Simulation summary

Sn2ZnSSe2 (space group P3m1) by PET-MAD-S 1.6 (machine-learned potential) (remark: without LO-TO splitting) -> top optical phonon 310 cm⁻¹
CaLa₂SnO₆ (space group R3), keeping the PbLa₂SnO₆ lattice by DFT-PBEsol (remark: without LO-TO splitting) -> top optical phonon 521 cm⁻¹
InGa₂AlSb₄ (space group C2/m) by DFT-PBEsol (remark: without LO-TO splitting) -> top optical phonon 221 cm⁻¹
Na₂ZnO₂ (space group Ibam) by DFT-PBEsol (remark: without LO-TO splitting) -> top optical phonon 505 cm⁻¹